DFT results

At the r²SCAN level, Mg3Au4Al2 (space group C2/m) shows a L* (CIELAB colour) of 85, a redness (a*) of 2, a CIE 1976 b* coordinate of 0.00 and a chroma C* of 2.

According to r²SCAN, monoclinic Cu6Zn3Ga2 (space group C2/m) has a L* (CIELAB colour) of 85, a redness (a*) of 3, a CIE 1976 b* coordinate of 3 and a chroma C* of 4.

According to r²SCAN, hexagonal AgSn (space group P63/mmc) has a L* (CIELAB colour) of 94, a redness (a*) of -1, a CIE 1976 b* coordinate of 3 and a chroma C* of 3.

At the r²SCAN level, tetragonal Mg5RhAg (space group P4/mmm) shows a L* (CIELAB colour) of 84, a redness (a*) of 7, a CIE 1976 b* coordinate of 1 and a chroma C* of 7.

According to r²SCAN, orthorhombic MgIn5 (space group Cmmm) has a L* (CIELAB colour) of 96, a redness (a*) of 0.00, a CIE 1976 b* coordinate of 0.00 and a chroma C* of 0.00.

According to r²SCAN, tetragonal MgTaZn2 (space group P4/mmm) has a L* (CIELAB colour) of 76, a redness (a*) of 2, a CIE 1976 b* coordinate of -6 and a chroma C* of 6.

According to r2SCAN+rVV10, KTlTe5 (space group Cm) has a L* (CIELAB colour) of 75, a redness (a*) of -1, a CIE 1976 b* coordinate of -1 and a chroma C* of 1.

At the r²SCAN level, Ca2Ni4AlSn3 (space group P-4m2) shows a L* (CIELAB colour) of 79, a redness (a*) of -1, a CIE 1976 b* coordinate of 10 and a chroma C* of 10.

At the r²SCAN level, monoclinic Ba2Pt6GaSn (space group C2/m) shows a L* (CIELAB colour) of 77, a redness (a*) of 2, a CIE 1976 b* coordinate of -2 and a chroma C* of 3.

At the r²SCAN level, monoclinic Pd2Pt4Au (space group C2/m) shows a L* (CIELAB colour) of 89, a redness (a*) of 0.00, a CIE 1976 b* coordinate of 4 and a chroma C* of 4.

At the r²SCAN level, Ru2SnP (space group Pmmn) shows a L* (CIELAB colour) of 72, a redness (a*) of 2, a CIE 1976 b* coordinate of 1 and a chroma C* of 3.

According to r²SCAN, tetragonal ZrGa2Al (space group P4/mmm) has a L* (CIELAB colour) of 76, a redness (a*) of 6, a CIE 1976 b* coordinate of -5 and a chroma C* of 8.